Calculated properties

amorphous Ga-Zn oxide (Ga:Zn = 5:1), Ga atom (bonded to 6 O; 3.55 Å from the defect) at interstitial H (charge +1; as a hydroxyl; nearest metals Ga at 2.5 Å, Ga at 2.6 Å, Ga at 3.1 Å, Ga at 3.4 Å and Ga at 3.5 Å); r²SCAN (remark: such values missed their lab check; a learned potential made the glass; the sign means little, as η is near 1); quadrupole coupling C_Q of ⁷¹Ga 6.5 MHz; field-gradient asymmetry η 0.91
amorphous In-Ga oxide (In:Ga = 1:5), Ga atom (bonded to 5 O; 3.53 Å from the defect) at an O vacancy (charge 0; the missing O was bonded to 1 In and 2 Ga; nearest metals In at 1.8 Å, Ga at 1.8 Å, Ga at 3.0 Å, Ga at 3.1 Å and Ga at 3.5 Å); LAK on r2SCAN geometries (remark: such values missed their lab check; a learned potential made the glass); quadrupole coupling C_Q of ⁷¹Ga 10.2 MHz